DFT results

r²SCAN gives MgGa2GeO6 [P-1, triclinic] a formation energy of -2.20 eV/atom. r²SCAN+rVV10 gives Cu2RuTe3 [Pca2_1, orthorhombic] a formation energy of -0.15 eV/atom. r²SCAN+rVV10 predicts that SnS6 [P-1, triclinic] has a formation energy of -0.20 eV/atom. r²SCAN gives Mg2Nb3W5 [P4/nmm, tetragonal] a formation energy of -0.03 eV/atom. r²SCAN gives TlScTe2 [R-3m, rhombohedral] a formation energy of -1.09 eV/atom. r²SCAN gives K2NaCr3H12 [Pmna] a formation energy of -0.16 eV/atom. r²SCAN+U predicts that MgMnScO4 [P2_12_12_1, orthorhombic] has a formation energy of -2.98 eV/atom. r²SCAN+rVV10 gives FeHfNS2 [I4/mmm, tetragonal] a formation energy of -0.92 eV/atom. r²SCAN predicts that In3WN5 [P6_3/mmc, hexagonal] has a formation energy of 0.06 eV/atom. r²SCAN gives Tb2Mn2O5 [Cm, monoclinic] a formation energy of -2.85 eV/atom. r²SCAN+rVV10 predicts that Ba3Zn2O5 [P21/c] has a formation energy of -2.42 eV/atom. When Sb2S3 (Pnma) is measured, the formation enthalpy is -141.8 kJ/mol (298 K). r²SCAN+rVV10 gives Sb2S3 [Pmmn, orthorhombic] (no spin) a formation energy of -0.25 eV/atom. r²SCAN predicts that InGa5N4 [P3m1, trigonal] has a formation energy of -0.50 eV/atom. r²SCAN predicts that Mn2FeGa [Imm2, orthorhombic] has a formation energy of -0.12 eV/atom. GGA-PBEsol gives Ti5Co2AlC5 [P4/mmm, tetragonal] a formation energy of -0.75 eV/atom. r²SCAN gives Ti3Mn4Al [P4/mmm, tetragonal] a formation energy of -0.20 eV/atom. r²SCAN gives CuHf2O5 [P-1, triclinic] a formation energy of -2.84 eV/atom. rev-vdW-DF2 gives LuNiGa2S5 [P3m1, trigonal] a formation energy of -0.99 eV/atom. r²SCAN gives AgAl3O5 [P2_1/c, monoclinic] a formation energy of -2.77 eV/atom. r²SCAN+rVV10 predicts that In2HfGeTe6 [R3, rhombohedral] has a formation energy of -0.44 eV/atom. r²SCAN gives Sr5As2O2 [Pbam] a formation energy of -2.07 eV/atom. r²SCAN+U gives CoInGaO4 [R3m, rhombohedral] a formation energy of -1.84 eV/atom. In the lab, GeSe (Pnma) shows a formation enthalpy of -50.3 kJ/mol (298.15 K). r²SCAN+rVV10 gives rock-salt GeSe [Fm-3m, cubic] a formation energy of -0.17 eV/atom. r²SCAN predicts that Mn4CoGe [Cmmm, orthorhombic] has a formation energy of -0.16 eV/atom.